{"compound": "AgAsLi₂Se₄", "space_group": "#121", "method": "DFT (PBEsol)", "ρ [g/cm^3]": 4.524, "mean nearest-neighbour distance [Å]": 2.422, "lattice parameter along the a axis [Å]": 5.848, "cell length c [Å]": 11.00, "average distance from Se to its 4 nearest neighbors [Å]": 2.487}